crystal; case; functional; remark; ⁶⁷Zn C_Q [MHz]
amorphous InGaZnO4 (cooled at 270 K/ps); "Zn atom (bonded to 5 O; 2.48 Å from the defect) at interstitial H (charge +1; as a hydroxyl; nearest metals Zn at 2.5 Å, Ga at 2.6 Å, In at 2.6 Å, Zn at 2.9 Å and In at 3.1 Å)"; HSE06 on r2SCAN geometries; "such values missed their lab check; a learned potential made the glass"; -8.0